Simulation summary

Q: What does r2SCAN meta-GGA give for F on O's site in amorphous In-Ga-Zn oxide (In:Ga:Zn = 1:1:2) (charge +1, as a fluoride ion, with F bonded to Ga at 1.93 Å, In at 2.19 Å) (remark: a learned potential made the glass; it settled at another place or with other bonds)?
A: The highest local vibrational mode frequency of the defect (harmonic, frozen host) is 412 cm-1 and the Bader effective charge of that F is -0.80 e.

Q: What does r2SCAN meta-GGA give for one added water molecule, intact or split into two hydroxyls, in amorphous Ga-Zn oxide (Ga:Zn = 1:1) (charge 0, as two hydroxyls, with O bonded to Ga at 1.92 Å, Zn at 2.12 Å, and O bonded to Zn at 2.07 Å, Zn at 2.13 Å, Zn at 2.20 Å) (remark: a learned potential made the glass)?
A: The highest local vibrational mode frequency of the defect (harmonic, frozen host) is 3555 cm-1 and the average Bader effective charge of the O in question is -1.29 e.

Task: estimate the r2SCAN meta-GGA result for Cl interstitial in amorphous In-Ga-O (In:Ga = 1:5) (charge -1, as a chloride ion, with Cl bonded to In at 2.57 Å, In at 2.94 Å) (remark: a learned potential made the glass).
Answer: highest local vibrational mode frequency of the defect (harmonic, frozen host) 242 cm-1 and Bader effective charge of that Cl -0.68 e